{"formula": "intermetallic Zr5Co2Au", "sg": "I4/mcm, no. 140", "xc": "r²SCAN", "mean Bader effective charge QB of Zr [e]": 1.21, "mean Bader effective charge QB of Co [e]": -1.89, "mean Bader effective charge QB of Au [e]": -2.25}
{"formula": "Mg2Pt9Zn", "sg": "P4/mmm", "xc": "r²SCAN", "dip position in the reflection spectrum [nm]": 610, "reflectance R(λ_dip) [%]": 62}
{"formula": "intermetallic Sc2HfCo2", "sg": "C2/c, no. 15", "xc": "r²SCAN", "imaginary part of the dielectric constant due to interband transitions at 0.5 eV": 65, "imaginary part of the dielectric constant due to interband transitions at 0.75 eV": 48, "imaginary part of the dielectric constant due to interband transitions at 1 eV": 38, "imaginary part of the dielectric constant due to interband transitions at 1.25 eV": 33, "imaginary part of the dielectric constant due to interband transitions at 1.5 eV": 30, "imaginary part of the dielectric constant due to interband transitions at 2 eV": 24}
{"formula": "Mg2InPN4", "sg": "Pmn21, no. 31", "xc": "r²SCAN", "m*h,a [m_e]": 0.85, "c-axis hole mass mh,c [m_e]": 5.3, "hole effective mass along [010] [m_e]": 8.0}
{"formula": "calcium zinc phosphide (CaZn2P2)", "sg": "P-3m1, no. 164", "xc": "r²SCAN", "electron effective mass m* [m_e]": 0.34}
{"formula": "yttrium magnesium chromium oxide (YMg30CrO32)", "sg": "P4/mmm, no. 123", "xc": "r2SCAN+U", "orbital-resolved DOS at EF for Y 4d (eV⁻¹ per Y atom)": 0.002, "orbital-resolved DOS at EF for Cr 3d (eV⁻¹ per Cr atom)": 1.71, "orbital-resolved DOS at EF for O 2p (eV⁻¹ per O atom)": 0.009}
{"formula": "α-P3N5", "sg": "C2/c", "xc": "r²SCAN", "average QTAIM atomic volume of P [Å3]": 3.5, "average QTAIM atomic volume of N [Å3]": 17.5}
{"formula": "potassium titanium selenide (K2TiSe3)", "sg": "C2/c, no. 15", "xc": "r2SCAN+rVV10", "dNN(Ti–Se) [Å]": 2.33, "dNN(K–Se) [Å]": 3.24}